First-principles data

(103)-oriented BeRu$_3$V$_2$ surface in P4/mmm / r2SCAN / work function 4.78 eV
Ta$_3$LaSr$_2$O$_{11}$ in Immm / HSE06 / calculated band gap 4.62 eV
RuTcZr$_2$ in Fm-3m / r2SCAN / shear modulus 87 GPa / Young's modulus 227 GPa
GeSiTe$_3$ in P-31m / r2SCAN / density 5.32 g/cm³ / energy above competing phases 27 meV/atom / cohesive energy 3.13 eV/atom / states at Fermi level 0.48 per eV per atom
BGGS in P1 / r2SCAN / calculated band gap 2.81 eV [experiment: BaGa2GeS6 (trigonal, R3): band gap = 3.26 eV]
W32Mo32Ni in Cm, no spin / r2SCAN / formation energy 0.10 eV per atom
Pd$_3$V$_2$ in I4/mmm / r2SCAN / largest atomic moment 1.73 μB / magnetisation 0.00 T / size of the spin polarisation at Fermi level 0.00 % / lead of parallel spins over the best other order -98 meV per magnetic atom
rhombohedral copper scandium oxide, neutral O-site vacancy (V$_\text{O}$) / r2SCAN / change of the net moment by a vacancy 0.00 μB